Cs4RbNaSb2 [P-6m2] | r2SCAN | r2SCAN-calculated gap in the absence of spin-orbit effects: 0.44 eV
LiRa2ReO6 [Fm-3m, No. 225] | r2SCAN | r2SCAN-calculated gap in the absence of spin-orbit effects: 2.39 eV
Cs2Al2As2O7 [Imm2] | r2SCAN | r2SCAN-calculated gap in the absence of spin-orbit effects: 4.07 eV
C18H12F3NO3 [P-1, No. 2] | r2SCAN | r2SCAN-calculated gap in the absence of spin-orbit effects: 2.88 eV